First-principles data

An atomically thin sheet of TiNbS4 was studied in DFT-PBE, where its work function equals 6.1 eV.
trigonal Mo2S3Se (P-3m1) was studied in HSE06@PBE, where its theoretical smallest direct gap equals 1.389 eV.